DFT results

We ran N12 on Fr3Cu2AgSb2 in C2/m (remark: doubtful: the cell and its end members may not have kept one structure) and found that its energy relative to the composition-weighted average of Fr3Ag3Sb2 and Fr3Cu3Sb2 in their R-3m forms is -0.173 meV/atom.